First-principles data

Q: What does r²SCAN+D3(BJ) give for MoSe4Te4W3 (Cm) (+2% axial strain in the [100] direction)?
A: The energy relative to the unstrained structure is 0.988 meV atom⁻¹ and the uniaxial stress σ (positive in tension) is 0.729 GPa.

Q: What does PBEsol+D3(BJ) give for Cd3MgSe6Zn2 (Cm)?
A: The directionally averaged hole effective mass (harmonic mean) is 0.270 mₑ.

Q: What does LDA give for GeNi3Si2Ti3 (Imm2) (remark: doubtful: it includes the strain energy of another functional's geometry)?
A: The formation enthalpy is -0.82 eV/atom.

Q: What does SevenNet-0 (machine-learned potential) give for As2Sb2VZr3 (P-6m2)?
A: The mean atomic volume is 21.4 Å3/atom.

Task: estimate the r²SCAN result for GeSiTiZr3 (P-6m2).
Answer: mean atomic volume 18.2 Å3/atom

Task: estimate the LDA result for AsMnOSc (P4/nmm) (up-down-up-down spin configuration).
Answer: magnetic moment per atom 0.00 μB/atom

Q: What does PET-OMat-S (machine-learned potential) give for Ge4MgSr4Zn3 (C2/c)?
A: The formation enthalpy is -0.50 eV/atom.

Q: What does r²SCAN give for As3Ga7N2P2 (R3m) (under +3.6% shear between [0001] and [1-100])?
A: The energy relative to the unstrained structure is 3.648 meV atom⁻¹ and the shear stress σs is 1.762 GPa.

Task: estimate the r²SCAN result for CdPd7 (Fm-3m).
Answer: theoretical bandgap 0.00 eV

Task: estimate the r²SCAN result for CsI3Ti (P63/mmc) (-1% (10-10) biaxial strain).
Answer: magnetic moment per atom 0.40 μB/atom

Task: estimate the r²SCAN+D3(BJ) result for Pt2S7Se3Zr3 (P3m1) (remark: doubtful: the gap is so narrow that the bands may be inverted).
Answer: conduction-band effective mass 0.69 mₑ

Q: What does GGA-PBEsol give for CoRu6 (R-3m)?
A: The mean atomic volume is 13.0 Å3/atom.

Task: estimate the GGA-PBEsol result for OsSeTe (P2/m).
Answer: formation enthalpy -0.10 eV/atom

Q: What does LDA give for Nb4Zr (C2/m)?
A: The near-Fermi-level density of states (DOS, window half-width ≈ 0.2 eV) is 1.599 states/eV per atom.

Q: What does GGA-PBEsol give for Ga4GePb4S12 (P-421c)?
A: The lowest optical-branch frequency at the BZ center (negative for an imaginary mode) is 28.42 1/cm.

Task: estimate the LAK result for AgO3Ta (C2/m).
Answer: E_onset (α = 10 μm⁻¹) 3.737 eV, optical reflectivity at a wavelength of 589 nm 15.29 %, refractive index at 589 nm 2.284, imaginary part of the refractive index at 589 nm 0.000, refractive index at 193 nm 2.311 and imaginary part of the refractive index at 193 nm 1.133